Calculations on Ni$_8$Zn (Immm) with r2SCAN+rVV10 yield a modulus of rigidity of 102 GPa and an elastic modulus of 263 GPa.
With r2SCAN+rVV10, we obtain for monoclinic As2Se3 (P21/c) a modulus of rigidity of 13 GPa and an elastic modulus of 33 GPa. In the lab, As2Se3 (amorphous) shows a shear modulus of 7 GPa. In the lab, As2Se3 (amorphous, glass) shows a Young's modulus of 18.3 GPa.
With r2SCAN+rVV10, we obtain for LaTiBi3 (Pbcm) a modulus of rigidity of 38 GPa and an elastic modulus of 94 GPa.
With r2SCAN+rVV10, we obtain for GaS (R-3m) a modulus of rigidity of 23 GPa and an elastic modulus of 57 GPa.
Calculations on Zr2CuGa3 (Cm) with r2SCAN+rVV10 yield a modulus of rigidity of 79 GPa and an elastic modulus of 196 GPa.
Calculations on FeGa8Sn7F40 (C2) with r2SCAN yield a modulus of rigidity of 19 GPa and an elastic modulus of 45 GPa.
Calculations on Zr$_4$PtGa (I422) with r2SCAN yield a modulus of rigidity of 24 GPa and an elastic modulus of 68 GPa.
Calculations on VAu$_4$ (I4/m) with r2SCAN yield a modulus of rigidity of 40 GPa and an elastic modulus of 109 GPa.